triclinic RbAuI2Br (space group P-1, triclinic); PBEsol; transverse speed of sound in a polycrystal 0.895 km/s; elastic Debye temperature 89.92 K
Pt4SiGe3 (space group Pm); PET-OMat-S (machine-learned potential); transverse speed of sound in a polycrystal 1.857 km/s; elastic Debye temperature 244.9 K
monoclinic Co3NiSiGe (space group Pm, monoclinic); MACE-MPA-0 (machine-learned potential); transverse speed of sound in a polycrystal 3.151 km/s; elastic Debye temperature 470.6 K
triclinic TiGeSi2N4O2 (space group P1, triclinic); PBE; transverse speed of sound in a polycrystal 4.301 km/s; elastic Debye temperature 592.8 K
cubic SiGe7 (space group P-43m, cubic); PET-OMAD-S (machine-learned potential); transverse speed of sound in a polycrystal 2.863 km/s; elastic Debye temperature 335.7 K
triclinic Ca2Al7GaO14 (space group P1, triclinic); PBE; transverse speed of sound in a polycrystal 3.819 km/s; elastic Debye temperature 542.8 K
monoclinic KRbTa2O6 (space group C2/m, monoclinic); SevenNet-l3i5 (machine-learned potential); transverse speed of sound in a polycrystal 2.145 km/s; elastic Debye temperature 279.4 K
cubic Mg3ZnSe4 (space group P-43m, cubic); PET-OMAD-S (machine-learned potential); transverse speed of sound in a polycrystal 2.040 km/s; elastic Debye temperature 233.2 K
rhombohedral InGaAl2O6 (space group R3, rhombohedral); MACE-MPA-0 (machine-learned potential); transverse speed of sound in a polycrystal 4.140 km/s; elastic Debye temperature 637.3 K
Hg4SeTe2S (space group Pm); PET-OMat-S (machine-learned potential); transverse speed of sound in a polycrystal 1.338 km/s; elastic Debye temperature 139.9 K
monoclinic LaYTaNbO8 (space group C2, monoclinic); MACE-MPA-0 (machine-learned potential); transverse speed of sound in a polycrystal 2.950 km/s; elastic Debye temperature 413.2 K
rhombohedral Sc3InO6 (space group R3, rhombohedral); PBE; transverse speed of sound in a polycrystal 3.966 km/s; elastic Debye temperature 573.1 K
cubic Ga4AsP3 (space group P-43m, cubic); MACE-MPA-0 (machine-learned potential); transverse speed of sound in a polycrystal 3.145 km/s; elastic Debye temperature 374.5 K
orthorhombic In2BN3 (space group Cmc21, orthorhombic); PET-MAD-S 1.6 (machine-learned potential); transverse speed of sound in a polycrystal 3.764 km/s; elastic Debye temperature 557.0 K
monoclinic Cd5HgS3TeSe2 (space group Pm, monoclinic); PET-OMAD-S+D3(BJ) (machine-learned potential); transverse speed of sound in a polycrystal 1.539 km/s; elastic Debye temperature 173.7 K
AlInPO5 (space group P1); SevenNet-l3i5+D3(BJ) (machine-learned potential); transverse speed of sound in a polycrystal 3.030 km/s; elastic Debye temperature 439.1 K